HSE run on C₁₆H₁₀Cl₂N₂O₄ (P2₁/c) finished: theoretical minimum direct band gap = 1.85 eV, theoretical band gap with SOC = 1.81 eV
r²SCAN run on Hf₅Sn₃Ge (P6₃/mcm) finished: Im ε_inter at ħω = 3 eV = 15, Im ε_inter at ħω = 5 eV = 13